{"formula": "Nd2NiRuO6", "sg": "P21/c", "xc": "r2SCAN", "remark": "4f moments left out", "net magnetic moment [μB/atom]": 0.00}
{"formula": "FeH(OH)F2·H2O", "sg": "C2/m", "case": "species: H2, start: crystal", "xc": "r2SCAN+rVV10", "mass that the first step gives off as H2 [%]": 0.41}
{"formula": "LiCoF4", "sg": "I41md", "xc": "r2SCAN+U", "formation energy [eV/atom]": -2.50}
{"formula": "ordered PtSn0.5Si0.5", "sg": "Pmn21", "case": "compare: mixture", "xc": "PBEsol against the same mixture", "energy in PBEsol above the mixture of its competing phases [meV per atom]": 42}
{"formula": "K3BiF6", "sg": "R3", "xc": "HSE06", "volume [Å³/atom]": 20.4}
{"formula": "RbCrBr3", "sg": "C2/c", "xc": "r2SCAN+rVV10", "formation energy [eV/atom]": -1.42}
{"formula": "La2PCl2", "sg": "P-3m1", "xc": "r2SCAN+rVV10", "density [g/cm³]": 4.41, "energy above competing phases [meV/atom]": 0, "cohesive energy [eV/atom]": 5.27, "states at Fermi level [per eV per atom]": 0.33}
{"formula": "TlCuMn2Te4", "sg": "Ima2", "xc": "r2SCAN+rVV10", "net magnetic moment [μB/atom]": 1.01}
{"formula": "MgFeBeH6", "sg": "I-4", "xc": "HSE06", "theoretical least direct gap [eV]": 4.24}
{"formula": "ZnV2O6", "sg": "C2", "xc": "r2SCAN+U", "volume [Å³/atom]": 22.0}
{"formula": "Cu2MnF6", "sg": "P21/c", "xc": "PBE+U", "volume [Å³/atom]": 12.7}
{"formula": "CsRb2OCl", "sg": "I4/mcm", "xc": "PBEsol", "density [g/cm³]": 3.72}
{"formula": "BiAu3I6", "sg": "P-1", "xc": "r2SCAN+rVV10", "density [g/cm³]": 6.97, "cohesive energy [eV/atom]": 2.47}
{"formula": "Sc2TcO5", "sg": "P1", "xc": "r2SCAN", "volume [Å³/atom]": 11.9}
{"formula": "BaCa2FeTe4I", "sg": "I4/mcm", "xc": "PBE", "largest atomic moment [μB]": 3.30, "magnetisation [T]": 0.00, "lead of parallel spins over the best other order [meV per magnetic atom]": -111}
{"formula": "SmRu2SiC", "sg": "Cmcm", "xc": "PBE", "remark": "4f moments left out", "net magnetic moment [μB/atom]": 0.00}